Calculated properties

With r2SCAN+rVV10, we obtain for monoclinic BaIn₂As₂ (P2₁/m, #11) a splitting of the top two valence bands of 0.09 eV.

With r2SCAN meta-GGA, we obtain for trigonal Ca₆AuN₃Br₂ (P3̄m1, #164) a splitting of the top two valence bands of 0.00 eV.

With r2SCAN+rVV10, we obtain for CsScSnCl6 (P312) a splitting of the top two valence bands of 1.47 eV.

Calculations on AgPd(IO3)3 (P-1) with r2SCAN meta-GGA yield a splitting of the top two valence bands of 0.00 eV.

With r2SCAN+rVV10, we obtain for monoclinic Sr₂OSe (P2₁/c, #14) a splitting of the top two valence bands of 0.00 eV.

Calculations on beta-BaZrF₆ with r2SCAN meta-GGA yield a splitting of the top two valence bands of 0.00 eV.

Calculations on triclinic C₈H₁₇ClF₂N₃O₂P (P1̄, #2) with r2SCAN+rVV10 yield a splitting of the top two valence bands of 0.00 eV.

Calculations on monoclinic Rb₄K₂Be₂O₅ (C2/m, #12) with r2SCAN meta-GGA yield a splitting of the top two valence bands of 0.02 eV.

Calculations on orthorhombic Na₄Be(NH₂)₆ (Fdd2, #43) with r2SCAN meta-GGA yield a splitting of the top two valence bands of 0.00 eV.

With r2SCAN+rVV10, we obtain for orthorhombic BaTb₂Te₄ (Pnma, #62) a splitting of the top two valence bands of 0.11 eV.

Calculations on triclinic Cs₃TmF₆ (P1̄, #2) with r2SCAN meta-GGA yield a splitting of the top two valence bands of 0.01 eV.

With r2SCAN meta-GGA, we obtain for NaLi(NO3)2 (C2/c) a splitting of the top two valence bands of 0.00 eV.